First-principles data

PBEsol run on Ir2GaGe (space group Fm-3m) finished: net moment = 0.0 μB/atom
r2SCAN run on Ru2VGa (space group P4/mmm) finished: spin polarisation of the current, negative for the minority spin = 0.0 %, lowest plasma frequency of any direction = 1.08 eV, highest plasma frequency of any direction = 1.15 eV, resistivity times mean free path = 112.4 10⁻¹⁶ Ω m², resistivity times mean free path, along the best axis = 109.9 10⁻¹⁶ Ω m², resistivity times mean free path, along the worst axis = 113.7 10⁻¹⁶ Ω m²
r2SCAN run on BaZn7S8 (space group P-4m2) finished: volume = 21 Å³/atom
r2SCAN run on KZrSnF7 (space group Cmcm) finished: electronic permittivity = 2.43
r2SCAN run on RhIrBeB2 (space group P4/nmm) finished: volume = 10 Å³/atom
r2SCAN run on AuScS2 (space group R-3m) finished: change of the mean refractive index with pressure = 21.66 10⁻³ per GPa, largest stress-optic coefficient = 68.97 per TPa, largest acousto-optic figure of merit for longitudinal sound = 32.72 10⁻¹⁵ s³/kg, largest Brillouin figure n⁷p²/ρv = 1164.7 10⁻⁹ m² s/kg
r2SCAN run on Sc2WO6 (space group P321) finished: volume = 12 Å³/atom
phonons alone in PBEsol, at 300 K run on LaRuN2 (space group P4/mmm) finished: mean free path of electrons at 300 K = 5.2 nm
r2SCAN run on Mg6PdPt (space group P-6m2) finished: volume = 19 Å³/atom
r2SCAN run on La2H5 (space group P4/mmm) finished: phonon-limited resistivity at 300 K = 68 μΩ cm
r2SCAN run on LiWIr2 (space group R3m) finished: energy of formation = -0.2 eV/atom
PBEsol run on Li6Co7Al16 (space group Fm-3m) finished: net moment = 0.0 μB/atom
r²SCAN+rVV10 run on Sr2Lu5As5 (space group I4/mmm) finished: volume = 28 Å³/atom
r²SCAN, from the optical spectrum run on ThCrB4 (space group Pbam) finished: plasma energy of the free electrons = 2.41 eV
r2SCAN run on PaGeAs (space group P4/nmm) finished: net moment = 0.0 μB/atom
r2SCAN run on Hf6ZnSb2 (space group P-62m) finished: volume = 21 Å³/atom